Crystal	Symmetry	Theory	Remark	Result
Mg2AlTaO6	Fm-3m, #225	mTASK	doubtful	harmonic average of the effective mass of holes over crystal directions 1.290 m0
K2PdSe2	Cmc21, #36	HSE06	doubtful	harmonic average of the effective mass of holes over crystal directions 1.923 m0
CuHg2AlTe4	Cm	r²SCAN	-	harmonic average of the effective mass of holes over crystal directions 0.133 m0
Pb3Hg2Se5	R3m	r2SCAN+rVV10	-	harmonic average of the effective mass of holes over crystal directions 0.539 m0
Fr2LuAgBr6	Fm-3m, #225	r²SCAN	-	harmonic average of the effective mass of holes over crystal directions 0.705 m0
Sc2O2IBr	C2/m, #12	vdW-DF2	doubtful	harmonic average of the effective mass of holes over crystal directions 0.915 m0
CaZn4Se4Te	Imm2, #44	rVV10	-	harmonic average of the effective mass of holes over crystal directions 0.625 m0
HgIn2Te3Se	Cm, #8	HSE12	-	harmonic average of the effective mass of holes over crystal directions 0.297 m0; Voigt–Reuss–Hill shear modulus 15.79 GPa; Hill-averaged Young's modulus 40.18 GPa; maximum phonon frequency at Γ (simulation cell) 197.0 1/cm; HgIn2Se4–HgIn2Te4 mixing energy (P-42m endmembers as reference) 6.617 meV/atom; Hill-averaged Poisson ratio 0.272
CaCdBr2	R-3m, #166	LDA	-	harmonic average of the effective mass of holes over crystal directions 0.886 m0; Voigt–Reuss–Hill shear modulus 6.72 GPa; Hill-averaged Young's modulus 17.34 GPa; elastic stiffness coefficient c11 29.64 GPa; elastic stiffness coefficient c12 7.26 GPa
InAlS3	Cmc21, #36	r2SCAN+D3(BJ)	doubtful	harmonic average of the effective mass of holes over crystal directions 0.914 m0
ordered AlP0.6As0.4	R3m, #160	BEEF-vdW	-	harmonic average of the effective mass of holes over crystal directions 0.365 m0
B3Al2P2Sb3	R3m	PBEsol	-	harmonic average of the effective mass of holes over crystal directions 0.290 m0
Ga2TeSSe	Cc, #9	WC	-	harmonic average of the effective mass of holes over crystal directions 0.424 m0
ZrSe2Br2	C2/m, #12	r2SCAN+rVV10	-	harmonic average of the effective mass of holes over crystal directions 2.031 m0
Ba4Se2BrCl3	Cm, #8	PBEsol	doubtful	harmonic average of the effective mass of holes over crystal directions 4.030 m0
Ba2Sr4Ni2SO7	P-1, #2	PBEsol	doubtful	harmonic average of the effective mass of holes over crystal directions 4.347 m0
B2NP	I-42d, #122	PBEsol	-	harmonic average of the effective mass of holes over crystal directions 0.790 m0; Voigt–Reuss–Hill shear modulus 224.8 GPa; Hill-averaged Young's modulus 515.5 GPa; elastic stiffness coefficient c11 494.3 GPa; elastic stiffness coefficient c12 116.8 GPa
K2Sn2PSb	P3m1, #156	r²SCAN	-	harmonic average of the effective mass of holes over crystal directions 0.244 m0
TlIn3F4	I4mm, #107	rVV10	-	harmonic average of the effective mass of holes over crystal directions 1.620 m0; maximum phonon frequency at Γ (simulation cell) 249.4 1/cm
Cu4ZrTe4	I-42m, #121	PBEsol	-	harmonic average of the effective mass of holes over crystal directions 0.575 m0; Voigt–Reuss–Hill shear modulus 29.50 GPa; Hill-averaged Young's modulus 76.36 GPa; elastic stiffness coefficient c11 89.15 GPa; elastic stiffness coefficient c12 43.59 GPa
Ba3Ti2SnO9	P-3m1, #164	LDA+U	doubtful	harmonic average of the effective mass of holes over crystal directions 1.094 m0
NaBeP	P-6m2, #187	r²SCAN	doubtful	harmonic average of the effective mass of holes over crystal directions 0.610 m0
Ca3PtO4	I4/mmm, #139	SOGGA11	doubtful	harmonic average of the effective mass of holes over crystal directions 1.940 m0
HfSn2GeO8	Cmmm, #65	r²SCAN	-	harmonic average of the effective mass of holes over crystal directions 1.700 m0
YScAs2O8	I-4m2, #119	LDA	-	harmonic average of the effective mass of holes over crystal directions 2.448 m0
LiLuAg2P2	P-3m1, #164	r²SCAN	doubtful: the gap is so narrow that the bands may be inverted	harmonic average of the effective mass of holes over crystal directions 0.146 m0
NaGeSb	P3m1, #156	r²SCAN	doubtful: the gap is so narrow that the bands may be inverted	harmonic average of the effective mass of holes over crystal directions 0.309 m0
KLaBaF6	P3, #143	r²SCAN	doubtful	harmonic average of the effective mass of holes over crystal directions 2.277 m0; Voigt–Reuss–Hill shear modulus 28.14 GPa; Hill-averaged Young's modulus 73.43 GPa; elastic stiffness coefficient c11 98.72 GPa; elastic stiffness coefficient c12 49.32 GPa
BaBi2Al2O7	R32	r²SCAN	doubtful	harmonic average of the effective mass of holes over crystal directions 1.734 m0
gallium niobate	I-4m2, #119	TASK	-	harmonic average of the effective mass of holes over crystal directions 1.226 m0
ZnHfN2	I-42d, #122	GLLB-SC	doubtful	harmonic average of the effective mass of holes over crystal directions 1.525 m0
CsLiZnO2	P3m1, #156	TM	doubtful: the cell isn't fully relaxed	harmonic average of the effective mass of holes over crystal directions 2.180 m0